Calculations on Au2 Ga1 Sr1 Zn1 (I$\bar{4}$m2, tetragonal) with HSE06 yield a calculated bandgap energy of 0.00 eV. Calculations on beta-potassium silanide (Pnma, orthorhombic) with PBE0 yield a calculated maximum gap around the Fermi energy of 4.015 eV and a calculated energy gap between occupied and unoccupied states of 4.015 eV.